Calculated properties

Compound & Symmetry & System & Theory & Remark & Result \\
\hline
bond scission of adsorbed OBO that gives BO* and O* on iridium (211) & - & - & harmonic transition-state theory on RPBE//rev-vdW-DF2 & the barrier may be too low, as DFT didn't follow the whole path & log10 of the forward rate constant in s⁻¹ (200 °C) -1.6; log10 of the forward rate constant in s⁻¹ (300 °C) 0.8; log10 of the forward rate constant in s⁻¹ (400 °C) 2.5; log10 of the backward rate constant in s⁻¹ (300 °C, per site at unit coverages) 5.3 \\
dimer-reconstructed (100) face of Si$_{0.5}$Ge$_{0.5}$ with OH bound to each dimer's silicon atom and H to its germanium partner, alternating sides along the row & - & etch step (*Ge)(*GeH)(*Si)Si(OH) + HF(g) → (*Ge)(*Si)SiF(OH) + *GeH2 (HF breaking the Si-Ge dimer bond), Si site with initial bond lengths Si–O 1.66 Å, Si–Si 2.36 Å, Si–Ge 2.40 and 2.46 Å, cleavage of the 2.46 Å bond, 1.22 nm² surface cell & transition-state theory on HSE06-D3(BJ)//r2SCAN+rVV10 & r2SCAN+rVV10 missed its lab check on barriers; one random arrangement of the alloy & log10 of the rate of crossing the barrier in s⁻¹ (from the gas at 1 Torr, per free site, 25 °C) -15.6; log10 of the rate of crossing the barrier in s⁻¹ (from the gas at 1 Torr, per free site, 250 °C) -7.8; log10 of the rate of crossing the barrier in s⁻¹ (from the gas at 1 Torr, per free site, 600 °C) -3.5; log10 of the rate constant of crossing the barrier in s⁻¹ (from the adsorbed state, 25 °C) -14.7; log10 of the rate constant of crossing the barrier in s⁻¹ (from the adsorbed state, 250 °C) -2.9; log10 of the rate constant of crossing the barrier in s⁻¹ (from the adsorbed state, 600 °C) 3.5 \\
the gas-phase addition OsO4 + SiH4 → OsO2(SiH3O)(OH) & - & - & ωB97M-V//ωB97X-D3(BJ) & not checked against measurements & reaction enthalpy at 298 K -238.6 kJ/mol; Gibbs energy of reaction at 100 °C and 1 bar -196.7 kJ/mol; Gibbs energy of reaction at 200 °C and 1 bar -184.8 kJ/mol; Gibbs energy of reaction at 300 °C and 1 bar -173.1 kJ/mol; Gibbs energy of reaction at 400 °C and 1 bar -161.5 kJ/mol \\
SiBr$_2$(CH$_3$)$_2$ adsorbed on the W (110) facet & - & - & detailed balance with unit sticking on r2SCAN+rVV10//rev-vdW-DF2 & the same calculation in rev-vdW-DF2 missed its lab check on binding energies & log10 of the desorption rate constant in s⁻¹ (200 °C) 6.1; log10 of the desorption rate constant in s⁻¹ (300 °C) 7.8; log10 of the desorption rate constant in s⁻¹ (400 °C) 9.0 \\
diamond (C) & - & Al–B defect pair ($\mathrm{Al_{C}}$–$\mathrm{B_{C}}$), charge state 0, C_3v symmetry & HSE06 at r2SCAN's lattice & - & mean distance from B to 3 C neighbours (for the defect's B) 1.522 Å \\
layered Y-doped Pca2₁ ZrO$_2$, Y on 12.5% of cation sites filling adjacent cation planes ⊥ b in turn, with compensating vacancies on 3.12% of O sites & - & fully relaxed Zr$_{28}$Y$_4$O$_{62}$ supercell, single-domain, x_1 along the long axis and x_3 along P, with P referenced to fluorite & DFT (r2SCAN) & not checked against measurements; the polar phase is strongly distorted; functionals disagree widely & piezoelectric constant e33 -0.39 C/m² \\
W2N & I41/amd & randomly placed Cl atoms on N sites, 6.2 per 100 lattice sites, or 19% of the N sites & DFT-PBEsol & the lattice partly rebuilt itself on relaxing; a cell changed shape, which a film might not allow; not fully relaxed & density 16.7 g/cm³; volume change from the perfect crystal with as many sites (uncertain by 0.5 points or more) 7.4 % \\
Si(100)-(2×1) slab fully H-capped at the dimers, one H per dimer atom & - & etch step (*Si)2(*SiH)SiCl + HCl(g) → (*Si)(*SiH)SiCl2 + *SiH (HCl breaking the Si-Si back bond), periodic surface cell, 1.18 nm² in area & r2SCAN+rVV10 & - & zero-point correction to the adsorption energy before reaction 0.04 eV \\
β-phase Si$_3$N$_4$(0001) with 6.0 nm⁻² OH and 6.0 nm⁻² NH, with 2.0 nm⁻² OH exchanged for Cl & - & periodic surface cell, 1.50 nm² in area & r2SCAN+rVV10 & from a provisional projection; the starting surface has a lower form & mean Cl-Si ICOHP (added Cl bonded to 1 Si) -7.43 eV; mean Cl-Si bond order ICOBI (added Cl bonded to 1 Si) 0.84 \\
*Al(C2H5)3 + *RuF5 → *Al(C2H5)3F + *RuF4 on Al-terminated RuAl(100) & - & - & optB88-vdW//rev-vdW-DF2 & the same calculation in rev-vdW-DF2 missed its lab check; a lower minimum lies just before the saddle; only an estimate, as no saddle converged; further bonds break past the saddle & activation barrier from the separately adsorbed reactants 0.17 eV \\
an isolated pair of neutral Ne and Tc atoms & - & lowest electronic state found, the interaction energy over the bare nuclei's repulsion & scalar-relativistic r2SCAN & not checked against measurements & screening function (0.2 Å apart) 0.263; screening function (0.25 Å apart) 0.204; screening function (0.3 Å apart) 0.159; screening function (0.35 Å apart) 0.127; screening function (0.4 Å apart) 0.103; screening function (0.45 Å apart) 0.0851 \\
La$_3$Tl$_5$ & Cmcm & r²SCAN geometry, b < a < c setting & r2SCAN + Boltzmann transport with a constant mean free path & this method missed its lab check; the bands' parts of the mean Hall coefficient nearly cancel, so unequal scattering could change even its sign & apparent carrier density from the size of the mean Hall coefficient at 295 K 1.97 ×10²² cm⁻³; Hall mobility at 295 K per nm of mean free path 0.981 cm²/(V s) \\
In-Ga-Zn oxide (amorphous, 3:1:1 metal atomic ratio) & - & O atom (bonded to 2 In and 1 Ga; to 2 In, 1 Ga and 1 Zn without the defect; 2.94 Å from the defect) at an O vacancy holding one H (charge +1; as H on metal; the missing O was bonded to 3 In; nearest metals In at 2.0 Å, In at 2.1 Å, In at 2.2 Å, In at 3.2 Å and Ga at 3.6 Å) & DFT (r2SCAN) & such values missed their lab check; a learned potential made the glass & quadrupole coupling C_Q of ¹⁷O 3.69 MHz; field-gradient asymmetry η 0.87 \\
Si-doped zinc-blende AlN (6.25% of cation sites) with 2.08% compensating cation vacancies & - & σ = 0, single SQS configuration, Al$_{44}$Si$_3$N$_{48}$ & HSE06 on r2SCAN+rVV10 geometries & this method missed its lab check & computed band gap (counting any defect levels) 2.9 eV \\
an isolated pair of neutral Cl and Ir atoms & - & lowest electronic state found, head-on collision, by centre-of-mass energy & scalar-relativistic CCSD(T) & not checked against measurements & distance of closest approach (at 300 eV) 0.833 Å; distance of closest approach (at 1000 eV) 0.599 Å; distance of closest approach (at 3000 eV) 0.423 Å \\
amorphous Al$_2$O$_3$ with 7.2 OH/nm² & - & reaction O-H* + Mo(NtBu)2(NMe2)2 → O-Mo(NtBu)2(NMe2)* + HNMe2 (Mo(NtBu)2(NMe2)2 = bis(tert-butylimido)bis(dimethylamido)molybdenum) at a full inhibitor layer of bis(dimethylamino)dimethylsilane (bound by SiMe2(NMe2)2 + H* → SiC4H12N* + C2H7N; 1.8 per nm²), less one molecule per cell,, cell footprint 1.11 nm², gas pressure set to 10 Pa & transition-state theory on rev-vdW-DF2//r2SCAN+rVV10 & not checked against measurements; crowded by its periodic images; from a constrained structure, not a true saddle; one patch of a glass that a learned potential made; the slab has a lower form; the top may be a constrained point on the way into the layer; with estimated vibrations & log10 of the net rate per site in s⁻¹, ignoring competing reactions (150 °C) -1.6; log10 of the net rate per site in s⁻¹, ignoring competing reactions (250 °C) -2.0; log10 of the net rate per site in s⁻¹, ignoring competing reactions (350 °C) -2.3 \\
gaseous Ta(NtBu)(NH2) & - & name: amido(tert-butylimido)tantalum & ωB97X-D3(BJ) & - & shortest Ta-N distance (center to ligand) 1.739 Å; longest Ta-N distance (center to ligand) 1.956 Å; N-Ta-N angle 108 degrees \\
vacant O site near the boundary between non-crystalline Al$_2$O$_3$ and non-crystalline SiO$_2$ & - & 4.7 Å deep in the a-SiO$_2$ layer measured from interface 1, bonded to 2 Si & hybrid DFT (HSE06) & one site in one model; this method missed its lab check & isotropic Si-29 hyperfine coupling of the atom with the most spin (charge state +1) -348.1 MHz \\
interfacial Mn in the Rh(111)/Si$_3$N$_4$(0001) coincidence interface (beta polymorph of Si$_3$N$_4$) & - & most favorable segregation site, 1 solute per 1.56 nm², supercell with 25:3 surface cells, rotation angle 30°, in-plane strains in Si$_3$N$_4$ of 2% and 2% & DFT (r2SCAN) & an idealized interface, with no sites tried inside the Si3N4 & shortest Mn-Rh distance from the solute 2.62 Å; shortest Mn-N distance from the solute 2.93 Å; shortest Mn-Si distance from the solute 2.97 Å; Bader charge of the Mn solute 0.95 e; Hirshfeld magnetic moment of the Mn solute 4.03 μB; Voronoi volume of the Mn solute 15.4 Å³ \\
an extra La atom in hydrogenated amorphous silicon carbide (SiC:H) with 42% H & - & charge +3, Fermi level at mid-gap, mean over cells' lowest sites & r2SCAN+rVV10 on r2SCAN geometries & not checked against measurements; the glass is a bond-switching model & solution energy (against bulk La) 2.88 eV; solution energy (against a free La atom) -1.34 eV \\
F on O's site in amorphous In2O3 & - & at an O site originally bonded to In at 2.10 Å, In at 2.18 Å, In at 2.21 Å, In at 2.22 Å & HSE06 (relaxed in HSE06) & a learned potential made the glass; not checked against measurements; one site in one model & reaction energy of filling the O vacancy (negative if favourable) (from ½F2, charge +2 when empty and +1 when filled, Fermi level at the conduction band minimum) -3.14 eV \\
bond cleavage in CH$_3$C(CH$_2$)$_2$NH$_2$* yielding CH$_3$C(CH)(CH$_2$)NH$_2$* and H* on the Mo/N-terminated (001) facet of β-phase Mo$_2$N & - & - & r2SCAN+rVV10//rev-vdW-DF2 & the same calculation in rev-vdW-DF2 missed its lab check & activation barrier from the adsorbed reactant 0.67 eV \\
Ca$_2$Pd$_3$Sb$_4$ & I4/mmm & geometry optimized at the r²SCAN level & r2SCAN + Boltzmann transport with a constant mean free path & not checked against measurements & transverse orbital magnetoresistance Δρ/ρ (averaged over three axes, with field times mean free path at 100 T nm) 4.6 %; transverse orbital magnetoresistance Δρ/ρ (averaged over three axes, with field times mean free path at 1000 T nm) 87 %; longitudinal orbital magnetoresistance Δρ/ρ (averaged over three axes, with field times mean free path at 100 T nm) 1.5 %; longitudinal orbital magnetoresistance Δρ/ρ (averaged over three axes, with field times mean free path at 1000 T nm) 16 % \\
bare Cu(111) surface & - & Si atom (bonded to 3 H, and to 2 Cu of the surface) of intact adsorbed Si2H6, adsorbed at a surface density of 1.14 × 10¹⁴ per cm² & PBEsol ΔSCF on r2SCAN+rVV10 geometries & not checked against measurements; partly dissociated, with a bond stretched by over 18%; at best metastable, as a reacted form is lower & core-level Si 2p3/2 binding-energy shift (relative to Si bonded to 3 H and Si in gaseous Si2H6, after adding the adsorbate-free surface's work function) -1.85 eV \\